Within PET-OMat-S (machine-learned potential), Ba₆Ni₅O₁₅ (space group R32, rhombohedral) ((101̄0) plane strained biaxially by +1%) is found to have a volume of 15 Å³/atom.
Within BEEF-vdW, Rh₇Ag (space group Fm3̄m, cubic) is found to have a volume of 15 Å³/atom.
RbCdSbCl₆ (space group P312, trigonal) ((0001) plane strained biaxially by -1.2%) was studied in r²SCAN, where its volume equals 33 Å³/atom.
Within TM, MgBi2O6 (space group P42/mnm) is found to have a volume of 13 Å³/atom.
Bi₂Te₃O₁₀ (space group C2/c, monoclinic) was studied in GGA-PBEsol, where its volume equals 16 Å³/atom.
Within SevenNet-l3i5 (machine-learned potential), MgCd3S2Se2 (space group R-3m) is found to have a volume of 22 Å³/atom.
Within r²SCAN, NbMoB (space group Cmcm, orthorhombic) is found to have a volume of 13 Å³/atom.
La₄AgPdSn₈ (space group Cm, monoclinic) was studied in MACE-MPA-0 (machine-learned potential), where its volume equals 28 Å³/atom.
ZrSeS (space group P4̄m2, tetragonal) was studied in r²SCAN, where its volume equals 25 Å³/atom.
Within SevenNet-l3i5 (machine-learned potential), CrFeAl (space group I4mm, tetragonal) (remark: doubtful: it relaxed to a cell whose proportions differ from the given one's by over 8%) is found to have a volume of 12 Å³/atom.
CsAgBr2I (space group I4/mmm) was studied in PET-OMAD-S (machine-learned potential), where its volume equals 33 Å³/atom.
Sc₅Al (space group P6̄2m, hexagonal) was studied in r²SCAN, where its volume equals 23 Å³/atom.